{"compound": "zinc blende Si0.5Ge0.5", "system": "complex formed by a vacant germanium site and an interstitial fluorine atom, an ordered alloy, charge -2, spin 1/2, about Cs symmetry, nucleus: Ge with 4 Si at 2.40 to 2.43 Å, 4.13 Å from the atom with the most spin, mean of 2 alike", "method": "hybrid DFT (HSE06)", "remark": "rough, as it's sensitive to the k-mesh; the isotropic part lacks core polarization", "⁷³Ge hyperfine principal value A1 (ordered by increasing magnitude) [MHz]": -9.06, "germanium-73 hyperfine tensor eigenvalue with the middle absolute value [MHz]": -9.43, "⁷³Ge principal hyperfine coupling constant (largest in magnitude) [MHz]": -13.8}
{"compound": "diamond cubic Si", "space_group": "Fd-3m", "system": "Ge on Si's site next to interstitial C, charge +1, spin 1/2, about Cs symmetry, nucleus: Ge with 4 Si at 2.41 to 2.50 Å, part of the defect, 3.81 Å from the atom with the most spin", "method": "hybrid DFT (HSE06)", "remark": "sensitive to the k-mesh; the isotropic part lacks core polarization", "⁷³Ge hyperfine principal value A1 (ordered by increasing magnitude) [MHz]": 0.89, "germanium-73 hyperfine tensor eigenvalue with the middle absolute value [MHz]": 1.02, "⁷³Ge principal hyperfine coupling constant (largest in magnitude) [MHz]": 1.04}
{"compound": "rutile GeO2", "space_group": "P42/mnm", "system": "vacancy of O, charge +1, spin 1/2, about C2v symmetry, nucleus: Ge with 5 O at 1.82 to 1.90 Å, with the most spin, mean of 2 alike", "method": "hybrid DFT (HSE06)", "remark": "this charge is never the stable one; the isotropic part lacks core polarization", "⁷³Ge hyperfine principal value A1 (ordered by increasing magnitude) [MHz]": -178, "germanium-73 hyperfine tensor eigenvalue with the middle absolute value [MHz]": -178, "⁷³Ge principal hyperfine coupling constant (largest in magnitude) [MHz]": -198}
{"compound": "Ge", "system": "native germanium interstitial, at the measured lattice, charge +1, spin 1/2, about Cs symmetry, nucleus: Ge with 4 Ge at 2.44 to 2.45 Å, 5.68 Å from the atom with the most spin, mean of 2 alike", "method": "hybrid DFT (HSE06)", "remark": "this charge is never the stable one; the isotropic part lacks core polarization", "⁷³Ge hyperfine principal value A1 (ordered by increasing magnitude) [MHz]": -9.86, "germanium-73 hyperfine tensor eigenvalue with the middle absolute value [MHz]": -9.97, "⁷³Ge principal hyperfine coupling constant (largest in magnitude) [MHz]": -13.9}
{"compound": "beta-N4Si3", "space_group": "P6_3/m", "system": "complex formed by a germanium dopant on a silicon site and a vacant silicon site, charge -1, spin 1/2, about C1 symmetry, nucleus: Ge with 4 N at 1.80 to 1.87 Å, part of the defect, 3.73 Å from the atom with the most spin", "method": "hybrid DFT (HSE06)", "remark": "the isotropic part lacks core polarization", "⁷³Ge hyperfine principal value A1 (ordered by increasing magnitude) [MHz]": 0.01, "germanium-73 hyperfine tensor eigenvalue with the middle absolute value [MHz]": 0.02, "⁷³Ge principal hyperfine coupling constant (largest in magnitude) [MHz]": -0.12}
{"compound": "bixbyite In2O3", "system": "complex formed by a germanium dopant on an indium site and a nitrogen dopant on an oxygen site, charge +3, spin 1/2, on the In site with 6 O at a mean 2.19 Å, about C1 symmetry, nucleus: Ge with 4 O at 1.84 to 1.93 Å and 1 N at 1.87 Å, part of the defect, 1.87 Å from the atom with the most spin", "method": "hybrid DFT (HSE06)", "remark": "the isotropic part lacks core polarization", "⁷³Ge hyperfine principal value A1 (ordered by increasing magnitude) [MHz]": 20.2, "germanium-73 hyperfine tensor eigenvalue with the middle absolute value [MHz]": 20.6, "⁷³Ge principal hyperfine coupling constant (largest in magnitude) [MHz]": 22.0}
{"compound": "quartz (O2Si)", "space_group": "P3_221", "system": "complex formed by an arsenic dopant on a silicon site and a germanium dopant on a silicon site, charge 0, spin 1/2, about C1 symmetry, nucleus: Ge with 4 O at 1.71 to 1.75 Å, part of the defect, 3.0 Å from the atom with the most spin", "method": "hybrid DFT (HSE06)", "remark": "this charge is never the stable one; the isotropic part lacks core polarization", "⁷³Ge hyperfine principal value A1 (ordered by increasing magnitude) [MHz]": 8.47, "germanium-73 hyperfine tensor eigenvalue with the middle absolute value [MHz]": 8.86, "⁷³Ge principal hyperfine coupling constant (largest in magnitude) [MHz]": 9.66}
{"compound": "wurtzite AlN", "space_group": "P63mc", "system": "Ge on N's site, charge +2, spin 3/2, about C3v symmetry, nucleus: Ge with 4 Al at 2.40 to 2.44 Å, part of the defect and with the most spin", "method": "hybrid DFT (HSE06)", "remark": "the isotropic part lacks core polarization", "⁷³Ge hyperfine principal value A1 (ordered by increasing magnitude) [MHz]": 4.81, "germanium-73 hyperfine tensor eigenvalue with the middle absolute value [MHz]": 4.81, "⁷³Ge principal hyperfine coupling constant (largest in magnitude) [MHz]": 5.78}